DFT results

Crystal  Space group  System  Theory  Surface energy per unit area [J m⁻²]
trigonal AlGeO3  P-31m  (10-10) surface plane, 12.6 Å thin film  DFT-PBEsol  1.39
monoclinic ordered AgAlS0.5Se1.5  C2  (100) surface plane, 10.8 Å thin film  DFT-PBEsol  0.75